Simulation summary

With r2SCAN+rVV10//rev-vdW-DF2, we obtain for the Langmuir–Hinshelwood step IrCl(CO)3* + BH2* → Ir(CO)3* + BH2Cl* on Ir(111) (remark: the same calculation in rev-vdW-DF2 missed its lab check; only an estimate, as no saddle converged; further bonds break past the saddle) an activation barrier from the separately adsorbed reactants of 0.62 eV.
Calculations on the reaction of adsorbed Zn(C2H5) with adsorbed H to form adsorbed Zn and adsorbed C2H6 on Mo(110) with rev-vdW-DF2 (remark: this method missed its lab check; only an estimate, as no saddle converged) yield an activation barrier from the separately adsorbed reactants of 0.94 eV.
With RPBE//rev-vdW-DF2, we obtain for the reaction Ru(tmm)* + O* → Ru(CH2C(CH)CH2)* + OH* on Ru(0001) (tmm: trimethylenemethane) an activation barrier from the separately adsorbed reactants of 1.44 eV.
With rev-vdW-DF2, we obtain for the CH3CH2OH* + F* → CH3CH2O* + HF* step on the (111) surface of Rh (remark: this method missed its lab check; a lower minimum lies just before the saddle) an activation barrier from the separately adsorbed reactants of 0.05 eV.